Computed values

Task: estimate the DFT (PBEsol) result for Li in an interstitial position (Li_i) in diamond-cubic germanium (#227) (charge +1) (remark: the host's gap nearly or wholly closes in this functional).
Answer: Li–Ge stretching force constant for the 4 nearest Ge neighbors 2.0 eV/Å² and k_stretch(Li–Ge) for the 5th–10th nearest Ge 0.7 eV/Å²